First-principles data

G0W0@ωB97X-D3(BJ)//ωB97X-D3(BJ) gives gaseous RhCp(C2H4) (name: (cyclopentadienyl)(ethylene)rhodium) (remark: not checked against measurements) an electron binding energy of occupied level 13, numbered downward from the highest with degenerate levels taken together of 17.7 eV, an electron binding energy of occupied level 14, numbered downward from the highest with degenerate levels taken together of 18.1 eV, an electron binding energy of occupied level 15, numbered downward from the highest with degenerate levels taken together of 18.8 eV, an electron binding energy of occupied level 16, numbered downward from the highest with degenerate levels taken together of 22.7 eV, an electron binding energy of occupied level 17, numbered downward from the highest with degenerate levels taken together of 23.4 eV and an electron binding energy of occupied level 18, numbered downward from the highest with degenerate levels taken together of 27.0 eV.

PBEsol on r2SCAN+rVV10 geometries predicts that a free-standing Hf0.5Zr0.5O2 slab (parent phase: polar orthorhombic Pca21, orientation: (011), cation layers: 8) (P_s along c, interleaved Hf and Zr atomic layers, double-sided H2O adsorption, 4 per side per 37 Å² cell) (remark: the same calculation in r2SCAN+rVV10 missed its lab check; includes the effect of the field from its faces' net charge; the bare film is only metastable) has an adsorption energy per H2O relative to the bare film (negative if favorable) of -1.216 eV.

r²SCAN gives an interstitial O atom near the interface of a HfO2 layer on Si(001) (0.7 Å into the Si from interface 1, the upper (001) face of Si against HfO2, bonded to 2 Si at charge 0, bonded to 1 Hf + 2 Si at charge -2, Fermi level at the VBM of Si, against O2 molecules) (remark: one site in one model; not checked against measurements) an E^f (q = 0) of -4.16 eV and an E^f (q = -2) of -1.77 eV.

GGA-PBEsol gives Cr/Os(0001) (single adatom) (remark: the same calculation in r2SCAN+rVV10 missed its lab check on metal adatoms; functionals disagree on its spin) an adsorption energy relative to the free atom (negative = bound) of -3.950 eV.

r2SCAN ΔSCF on r2SCAN+rVV10 geometries predicts that an O atom (in C3H9O4Si; bonded to C and Si; accepting an H bond from O) of the adsorbed product of the step O-SiHMe(OEt)* + O3 → O-SiMe(OEt)(OOOH)* (earlier: SiHMe(OEt)2 binds at O-H and loses OEt as EtOH) on hydroxylated α-cristobalite SiO2(101) (single silanols, 4.9 OH/nm²) (surface coverage 0.61 nm⁻²) (remark: its lab check passed, but had no case like this; the product may have lower forms) has an O 1s core-level binding energy (CLBE, from the surface's pre-adsorption vacuum level, aligned to one measured peak) of 538.25 eV, a binding energy offset of the oxygen 1s photoemission peak from the substrate's own peak of 0.27 eV, an O 1s CLS in the initial-state approximation, relative to the substrate peak of 0.41 eV and a final-state relaxation term in BE(O 1s) − BE(substrate O 1s) of -0.14 eV.

r2SCAN+rVV10 gives layered hexagonal ZnS alloyed with Cd (8.33% of the cation sublattice), flat layers imposed (zero stress, one Zn44Cd4S48 special quasirandom structure (SQS)) (remark: not checked against measurements) an energy difference from the wurtzite phase, E − E_wurtzite of 333.6 meV per formula unit.

HSE06 on r2SCAN geometries predicts that a Ga atom (bonded to 4 O; to 5 O without the defect; 2.34 Å from the defect) at interstitial H (charge -1; as a hydroxyl; nearest metals Ga at 2.3 Å, Ga at 2.5 Å, Ga at 2.5 Å, Ga at 2.6 Å and Ga at 2.7 Å) in a-InGaZnO (In:Ga:Zn = 1:4:1) (remark: such values missed their lab check; a learned potential made the glass; it may ionize in a larger cell; metals trap two of the electrons, and in HSE06 such forms are almost never as stable as charge +1) has a gallium-71 quadrupolar coupling C_Q of -27.2 MHz.

r2SCAN on r2SCAN+rVV10 geometries predicts that a W atom (bonded to 5 Cl, and to 3 Rh of the surface) of intact adsorbed WCl5 on clean (111) surface of rhodium (surface coverage 1.01 nm⁻²) (remark: includes a rearrangement of the slab; may be in another magnetic state; at best metastable, as a reacted form is lower) has a Bader effective charge of tungsten in the ground state of 1.78 e, a W Bader charge (core-hole state, incl. hole charge) of 1.31 e and an adsorbate Bader electron gain in the core-hole state (overstates charge transfer) of 1.26.

r²SCAN predicts that an extra Mo atom in amorphous Ta3N5 (mean over cells' lowest sites) (remark: not checked against measurements; a learned potential made the glass) has a (+6/+4) charge transition level above the VBM of 1.11 eV and a (+4/+2) charge transition level above the VBM of 1.22 eV.

optB88-vdW//rev-vdW-DF2 gives PF3 adsorbed on the Al/Ru-terminated RuAl(110) surface (remark: the same calculation in rev-vdW-DF2 missed its lab check on binding energies) a ΔG_ads (harmonic approximation, 200 °C, 10 Pa) of -0.75 eV, a ΔG_ads (harmonic approximation, 300 °C, 10 Pa) of -0.50 eV and a ΔG_ads (harmonic approximation, 400 °C, 10 Pa) of -0.26 eV.

B3LYP-D4/C-PCM gives the second transition structure in the aqueous cleavage of the silicon-silicon bond of Si(OH)3-SiH2F (a cluster model of silicon) by HF (3 further explicit waters, etchant at 1 mol/L, associative path; at this point: Si-Si breaks) a Si-Si bond distance (bond to the leaving group) of 3.143 Å and a modulus of the imaginary frequency ω_i of 122 cm-1.

BEEF-vdW on rescaled rev-vdW-DF2 geometries gives Sn in place of one Ti atom 4.2 Å below the Si-terminated C49-TiSi2(021) surface (axes a < c < b) (remark: the same calculation in rev-vdW-DF2 missed its lab check on pure metals; the real surface would probably be partly covered by its own adatoms) a substitution energy referenced to solid α-Sn and solid Ti of 5.80 eV.

HISS gives H interstitial adjacent to the In-terminated InP(001)/Al2O3 interface (1.7 Å into the InP from interface 2, the lower cation-terminated (001) face of InP against Al2O3, bonded to 1 P at charge +1, bonded to 1 P at charge -1, Fermi level at the VBM of InP, against H2 molecules) (remark: one site in one model; not checked against measurements) an E^f (q = +1) of -0.92 eV and an E^f (q = 0) of 0.90 eV.

PBEsol ΔSCF on HSE06 geometries gives an N atom (bonded to 3 Si at 1.79 to 1.82 Å; 2.3 Å from the defect's centre; 4.8 Å into the amorphous Si3N4 from the interface at the Ga face (0001) of GaN) at an N vacancy (charge +1; 3.7 Å into the amorphous Si3N4 from the interface at the Ga face (0001) of GaN) in a stack of slab of GaN with Si3N4-covered polar faces (remark: atoms' shifts narrowly missed their lab check; one small model of the interface; includes a wider rearrangement of the stack; a lower structure may be missing) a N 1s core-level shift (CLS) referenced to the same atom in the defect-free cell of 0.53 eV, a N 1s core-level shift in the initial-state approximation, with respect to the same atom in the absence of the defect of 0.66 eV and a ΔE_B^final(N 1s), screening term only, vs. the same atom without the defect of -0.13 eV.

r2SCAN+rVV10 gives an interstitial Ti atom in cristobalite-like GeSe2 (I-42d, #122) (remark: this charge state isn't settled) a Ti–Se nearest-neighbour bond length for charge +1 of 2.56 Å.

DD-PBE0 on HSE06 geometries gives Mo on a lattice site in cubic diamond (C) (charge -1, spin 1/2, about D2d symmetry, nucleus: C with 4 C at 1.52 to 1.54 Å, 5.06 Å from the atom with the most spin, mean of 4 alike) an isotropic HFCC for ¹³C of 2.87 MHz, a dipolar ¹³C hyperfine coupling constant T (A∥ = a_iso + 2T) of 0.15 MHz and a local spin population from Voronoi analysis of 0.001 electrons.